Calculated properties

1. amorphous Te-Ge (23 at.% Ge, balance Te): r2SCAN with HSE06's shift (remark: a learned potential made the glass) n at 1550 nm 4.476
2. amorphous Si-As-Se (33 at.% As and 30 at.% Se, balance Si): r2SCAN with HSE06's shift (remark: a learned potential made the glass) n at 1550 nm 2.898
3. amorphous Ge31Sb23Te30Se16: r2SCAN with HSE06's shift (remark: a learned potential made the glass) n at 1550 nm 4.782
4. amorphous Se-Ge-Te (18 at.% Ge and 12 at.% Te, balance Se): r2SCAN with HSE06's shift (remark: a learned potential made the glass) n at 1550 nm 2.716